DFT results

SevenNet-l3i5 (machine-learned potential) predicts that AlNbO4 (Cmmm) has a formation energy of -2.68 eV per atom.

PBEsol predicts that LaLuTaNbO8 (P2, #3) (+2% (010) biaxial strain) has a mean electron effective mass of 2.31 electron masses.

PBE predicts that Sn5STe4 (I4/mmm, #139) (+1.5% [001] uniaxial strain) has a volume of 31.8 Å³ per atom.

LDA+SOC predicts that CuZr (Pm-3m) (+2% biaxial strain in the (111) plane) (remark: doubtful: the average over energy may be far from the value at the Fermi level itself, and can even change the other way) has a density of states within about 0.2 eV of the Fermi level of 1.387 states/eV per atom.